{"formula": "Mg2 Se4 W1", "sg": "Cm, No. 8", "xc": "r²SCAN+rVV10", "volume [Å³/atom]": 21.8}
{"formula": "ordered Mg0.25Zn0.75Se", "sg": "Pmn21, No. 31", "xc": "r2SCAN", "volume [Å³/atom]": 23.6}